TbLaTl2Se4 (P2/m, no. 10)
functional: r²SCAN+rVV10
m*_DOS (electrons): 1.1 mₑ
N_c at 300 K: 3e+19 per cm³
spacing of the two lowest CBs: 0.14 eV
effective hole mass: 0.33 mₑ
hole density-of-states effective mass: 0.34 mₑ
effective DOS N_v (T = 300 K): 4.9e+18 per cm³

Zn5Pd2Mg5 (Immm, no. 71)
functional: r²SCAN
CIELAB lightness: 86
colour parameter a*: 4
CIELAB b*: 1
C*_ab: 4

PtMg3 (P63/mmc, no. 194)
functional: r²SCAN
remark: metallic, and in good metals electrons carry most of the heat
bulk modulus divided by modulus of rigidity: 3.07
longitudinal sound velocity: 4.33 km/s
transverse wave speed c_T: 2.06 km/s
mean sound velocity v_m: 2.32 km/s
Θ_D: 259 K
glass limit of κ_lat: 0.66 W/mK

ZrSc3Ag3Se8 (R-3m, no. 166)
functional: r²SCAN
bulk modulus divided by modulus of rigidity: 3.56
longitudinal sound velocity: 3.76 km/s
transverse wave speed c_T: 1.70 km/s
mean sound velocity v_m: 1.92 km/s
Θ_D: 200 K
glass limit of κ_lat: 0.49 W/mK